DFT results

[GGA-PBEsol] orthorhombic TiSi2 (titanium silicide) (Fddd), randomly distributed Ga_Si substitutional defects, Si-site fraction 4%, overall site fraction 2.9/100: typical distance from Ga to the nearest Ga = 4.81 Å, typical distance from Ga to the nearest Ti = 2.58 Å, typical distance from Ga to the nearest Si = 2.56 Å, typical distance from Ti to the nearest Ti = 3.15 Å, typical distance from Ti to the nearest Si = 2.54 Å, typical distance from Si to the nearest Si = 2.52 Å